First-principles data

When the Pb3O4 (100) surface [Pbam, no. 55] (13.6 Å film) is calculated with hybrid DFT (HSE06), the CBM depth below vacuum is 4.31 eV. When Sb substituting for Bi (site 2 of 4) in GeBi4S7 [Cm] (1 in 12) is calculated with DFT-LDA (remark: doubtful: it includes the strain energy of another functional's geometry), the energy of substitution is 0.32 eV. We ran hybrid DFT (HSE06) on a neutral S vacancy (next to 1 Ge and 2 Sb) in Ge2SbS3 [P-1] (36-atom cell) and found that its density of states N(E) averaged over approximately E_F ± 0.4 eV is 0.158 states/eV per atom. When CdHg3Se4 [I-42m, no. 121] is calculated with Stillinger-Weber (force field), the volume per atom is 28.0 Å³ per atom. When Ca substituting for Rb in CsRb2MgBr5 [Immm] (1 in 8) is calculated with DFT (r2SCAN), the length of lattice vector a is 5.240 Å, the cell parameter along the b axis is 8.013 Å, the length of lattice vector c is 16.13 Å, the mean distance between the dopant and its 7 nearest neighbours is 3.080 Å and the relative change in mean atomic volume is 0.772 %. When the Ru2BiO6 (11-20) surface [P-31m, no. 162] (5.2 Å film) is calculated with BLYP, the E_vac − E_F is 5.07 eV. When a 2D sheet of CrSeBr [P3m1, no. 156] (1 layer) is calculated with hybrid DFT (HSE06) (remark: doubtful), the CBM depth below vacuum is 3.91 eV. We ran DFT-LDA on the RbKS (100) surface [Pnma, no. 62] (12.2 Å film) and found that its valence band maximum below the vacuum level is 2.38 eV.